Calculated properties

IrPt5Pd4Si5 [C2, No. 5], dopants on mutually distant sites | DFT-r2SCAN (remark: doubtful: the cells may differ in a second way, such as a distortion that only some of them made, so their differences needn't come from the stated change) | interaction energy of the pair (negative for attraction): -0.148 eV
Y4SeS3Te2 [C2, No. 5] | DFT-PBEsol | hole mass (harmonic mean over directions): 0.357 m_e | shear modulus (Hill average): 23.12 GPa | Young's modulus (Hill average): 59.65 GPa | highest zone-centre vibration of the computed cell: 315.0 cm⁻¹ | energy of mixing from Y2Se2Te and Y2S2Te in the Immm structure: 4.009 meV/atom | Poisson's ratio (Hill average): 0.290